Calculated properties

formula  space group  case  theory  remark  result  experiment
BaLa2S4  Fd-3m  -  r2SCAN meta-GGA  -  mean electronic relative permittivity 4.471; long-wavelength refractive index (mean over directions) 2.114; birefringence (extraordinary less ordinary index) 0.000  -
copper aluminium diselenide  P42/m  -  r2SCAN meta-GGA  -  mean electronic relative permittivity 4.784; long-wavelength refractive index (mean over directions) 2.187; birefringence (extraordinary less ordinary index) 0.149  CuAlSe2 (I-42d): electronic permittivity 6.3 (298 K, from refractive index squared); CuAlSe2 (chalcopyrite, I-42d): refractive index 2.6
BaSrTaNbO7  P1  -  r2SCAN meta-GGA  -  mean electronic relative permittivity 3.136; long-wavelength refractive index (mean over directions) 1.771  -
In4Al3P6As  Cm  -  r2SCAN+D3(BJ)-ATM  -  mean electronic relative permittivity 8.713; long-wavelength refractive index (mean over directions) 2.952  -
ScGaSe2O6F2  Pm  -  r2SCAN meta-GGA  -  mean electronic relative permittivity 3.311; long-wavelength refractive index (mean over directions) 1.820  -
SrGe4Se2S3  Immm  -  DFT (PBEsol)  doubtful  mean electronic relative permittivity 24.83; long-wavelength refractive index (mean over directions) 4.983  -
RhSc2AlS6  R-3  -  r2SCAN meta-GGA  doubtful  mean electronic relative permittivity 10.75; long-wavelength refractive index (mean over directions) 3.279  -
ilmenite LN  -  -  DFT (PBEsol)  -  mean electronic relative permittivity 4.489; long-wavelength refractive index (mean over directions) 2.119; birefringence (extraordinary less ordinary index) -0.420  LiNbO3 (R3c): electronic permittivity 4.5 (single crystal, at 1060 nm, square of refractive index at 1.06 um), refractive index 2.2 (at 1550 nm), size of the birefringence 0.0919 (single crystal, at 600 nm)
ordered CdPbS0.5Se1.5  P3m1  -  DFT-LDA  -  mean electronic relative permittivity 8.543; long-wavelength refractive index (mean over directions) 2.923  -
ZnAlInTiO6  R3  -  r2SCAN meta-GGA  -  mean electronic relative permittivity 4.531; long-wavelength refractive index (mean over directions) 2.129; birefringence (extraordinary less ordinary index) -0.129  -
AgAlSnTeS3  P1  -  r2SCAN meta-GGA  -  mean electronic relative permittivity 6.541; long-wavelength refractive index (mean over directions) 2.558  -
Ag2Au2SnPbO4  C2  -  r2SCAN meta-GGA  doubtful  mean electronic relative permittivity 7.767; long-wavelength refractive index (mean over directions) 2.787  -
ordered Ba0.2Sr0.8Te  C2/m  -  DFT (PBEsol)  -  mean electronic relative permittivity 6.241; long-wavelength refractive index (mean over directions) 2.498  -
BaWSe4  I41/amd  under biaxial strain of -2% in the (001) plane  DFT (PBEsol)  doubtful  mean electronic relative permittivity 6.276; long-wavelength refractive index (mean over directions) 2.505  -
La2YCu3O6  C2/m  -  r2SCAN+D3(BJ)-ATM  -  mean electronic relative permittivity 4.608; long-wavelength refractive index (mean over directions) 2.147  -
K3AuS2  R-3c  -  SOGGA11  -  mean electronic relative permittivity 3.280; long-wavelength refractive index (mean over directions) 1.811; birefringence (extraordinary less ordinary index) 0.275  -
indium sulphide  C2/m  -  DFT (PBEsol)  doubtful  mean electronic relative permittivity 8.458; long-wavelength refractive index (mean over directions) 2.908  In2S3 (β, I41/amd): electronic permittivity 6.5 (300 K, n-type); In2S3 (γ, P-3m1): refractive index 2.84 (300 K, Sb-doped)
Bi3SbSi2O10  P1  -  DFT (PBEsol)  -  mean electronic relative permittivity 4.974; long-wavelength refractive index (mean over directions) 2.230  -
ordered Cs0.5K0.25Rb0.25CaSb  I4mm  -1% strain applied along the [100] axis  r2SCAN+D4  -  mean electronic relative permittivity 5.500; long-wavelength refractive index (mean over directions) 2.345  -
ordered Rb0.5Li0.5GaS2  I-4  -  r2SCAN+D3(BJ)  -  mean electronic relative permittivity 4.461; long-wavelength refractive index (mean over directions) 2.112; birefringence (extraordinary less ordinary index) -0.061  -
Ca2SnSe3  Immm  -  DFT (PBEsol)  doubtful  mean electronic relative permittivity 10.44; long-wavelength refractive index (mean over directions) 3.230  -
Sr2Mg3AsP7  Cm  -  DFT (PBEsol)  doubtful  mean electronic relative permittivity 11.90; long-wavelength refractive index (mean over directions) 3.450  -
CsK3AuCl3  Pm-3m  -  DFT (PBEsol)  -  mean electronic relative permittivity 2.739; long-wavelength refractive index (mean over directions) 1.655; birefringence (extraordinary less ordinary index) 0.000  -
Na6OTe2  Fm-3m  -  DFT (PBEsol)  doubtful  mean electronic relative permittivity 5.901; long-wavelength refractive index (mean over directions) 2.429  -
K3LaBr6  C2/m  -  DFT (PBEsol)  -  mean electronic relative permittivity 2.808; long-wavelength refractive index (mean over directions) 1.676  -
Zr2HgI2Br2  C2/m  -  DFT (PBEsol)  doubtful  mean electronic relative permittivity 10.89; long-wavelength refractive index (mean over directions) 3.300  -
BaSr4N2Te2  C2/m  -  r2SCAN+D3(BJ)  doubtful  mean electronic relative permittivity 5.852; long-wavelength refractive index (mean over directions) 2.419  -
tetragonal hafnium dioxide  -  -  DFT (PBEsol)  -  mean electronic relative permittivity 5.180; long-wavelength refractive index (mean over directions) 2.276; birefringence (extraordinary less ordinary index) -0.111  HfO2 (phase not stated): electronic permittivity 4 (refractive index squared), refractive index 1.95 (infrared)
CaO3  Aea2  -  r2SCAN meta-GGA  -  mean electronic relative permittivity 3.008; long-wavelength refractive index (mean over directions) 1.734  -
TiO2(B)  C2/m  +1.5% uniaxial strain along [001], other dimensions held  r2SCAN+D3(BJ)-ATM  -  mean electronic relative permittivity 5.525; long-wavelength refractive index (mean over directions) 2.351  unstrained TiO2 (phase not stated): refractive index 2.9 (at 488 nm, 298 K); unstrained TiO2 (rutile, P42/mnm): electronic permittivity 7
GaAlIn2N4  Pc  -  r2SCAN meta-GGA  -  mean electronic relative permittivity 5.931; long-wavelength refractive index (mean over directions) 2.436  -
Sr3Sc2Au2O5Se2  I4/mmm  -  r2SCAN+D3(BJ)  doubtful  mean electronic relative permittivity 6.252; long-wavelength refractive index (mean over directions) 2.500  -